HSE06 (partly with r2SCAN force constants) + T-matrix and Boltzmann transport predicts that the Cd_{C} defect in zinc-blende SiC (charge +4, defect conc. 1E20 cm-3, w/o free-carrier scattering) (remark: the same calculation in r2SCAN missed its lab check on dopants that give free carriers; the defect's scattering is probably a little low; from a small supercell, whose images affect the defect strongly; rough, as an atom is too loosely held to be harmonic) has a κL reduction at 300 K of 66 % and a thermal resistivity increment ΔW (300 K) of 3.7 m K/kW.